{"formula": "Ta(NtBu)(NEt2)3 adsorbed on bare Ru(0001)", "case": "coverage 0.63 per nm², intact", "xc": "r2SCAN+rVV10", "minimum Ta-Ru distance between adsorbate Ta and surface Ru [Å]": 2.49, "minimum N-Ru distance between adsorbate N and surface Ru [Å]": 2.11, "minimum H-Ru distance between adsorbate H and surface Ru [Å]": 1.99, "largest change in tantalum-nitrogen bond length on adsorption [Å]": 0.331, "largest change in carbon-nitrogen bond length on adsorption [Å]": 0.044, "largest change in carbon-hydrogen bond length on adsorption [Å]": 0.030}